Crystal; Space group; System; Method; Directional harmonic mean hole mass ⟨1/mh*⟩⁻¹ [m_0]
GeSi₇C₈; R3m, rhombohedral; +1.6% (0001) biaxial strain; GFN1-xTB (tight binding); 0.986